Calculated properties

Crystal  Symmetry  System  Functional  ²⁷Al quadrupolar coupling constant [MHz]  Atomic spin population (Voronoi partitioning) [electrons]
alpha-Al2O3  R-3c  vacancy of Al next to interstitial H, charge -1, spin 1/2, about C1 symmetry, nucleus: Al with 6 O at 1.84 to 1.99 Å, 1.87 Å from the atom with the most spin  DD-PBE0 on HSE06 geometries  -2.02  -0.004